Computed values

WC gives Hf₄CN₃ (Pm3̄m, cubic) a near-Fermi-level density of states (DOS, window half-width ≈ 0.4 eV) of 0.255 states/eV per atom.
vdW-DF2 gives ScCuSi (P6̄2m, hexagonal) a near-Fermi-level density of states (DOS, window half-width ≈ 0.4 eV) of 0.258 states/eV per atom.
PBEsol predicts that a hafnium dopant on a titanium site (HfTi) (site 3 of 3) in Ti₆C₅N (P3̄m1, trigonal) (x_Hf = 16.7%) has a near-Fermi-level density of states (DOS, window half-width ≈ 0.4 eV) of 0.212 states/eV per atom.
PBE gives an arsenic dopant on a silicon site (AsSi) (6-fold site) in NbReSi (P31m, trigonal) (1 out of 9) a near-Fermi-level density of states (DOS, window half-width ≈ 0.4 eV) of 0.506 states/eV per atom.
PBEsol predicts that TbYFe4 (F-43m) (remark: doubtful) has a near-Fermi-level density of states (DOS, window half-width ≈ 0.4 eV) of 1.910 states/eV per atom and a degree of spin polarisation around E_F of -56.44 %.
WC gives a calcium dopant on an yttrium site (CaY) in La₃Y (P6₃/mmc, hexagonal) (1 out of 6) a near-Fermi-level density of states (DOS, window half-width ≈ 0.4 eV) of 1.720 states/eV per atom.
PBE predicts that an antimony dopant on a germanium site (SbGe) (next to 4 Ge) in ordered Sn₀.₅Ge₀.₅ (P3m1, trigonal) (1 out of 12) has a near-Fermi-level density of states (DOS, window half-width ≈ 0.4 eV) of 0.188 states/eV per atom.
PBE gives a niobium dopant on a rhenium site (NbRe) in BaReO₃ (Pm3̄m, cubic) (x_Nb = 25%) a near-Fermi-level density of states (DOS, window half-width ≈ 0.4 eV) of 0.475 states/eV per atom.
r2SCAN+rVV10 predicts that a gold dopant on a palladium site (AuPd) (4-fold site) in palladium silicide (Pd₂Si) (Pnma, orthorhombic) (1 out of 16) has a near-Fermi-level density of states (DOS, window half-width ≈ 0.4 eV) of 0.169 states/eV per atom.
rSCAN gives a neutral Ga-on-In antisite (site 2 of 2) in In2GaSb3 (P3m1) (under +2% of biaxial strain in the (0001) plane ({111} on the underlying cubic axes), 24-atom cell) (remark: doubtful) a near-Fermi-level density of states (DOS, window half-width ≈ 0.4 eV) of 0.042 states/eV per atom.
PBEsol predicts that a neutral titanium interstitial (Tiᵢ) in fcc titanium (27-site supercell) has a near-Fermi-level density of states (DOS, window half-width ≈ 0.4 eV) of 1.521 states/eV per atom.
r2SCAN gives a selenium dopant on a sulfur site (SeS) (next to 3 Re) in SnReS₄ (P6̄m2, hexagonal) (1 out of 16) a near-Fermi-level density of states (DOS, window half-width ≈ 0.4 eV) of 0.312 states/eV per atom.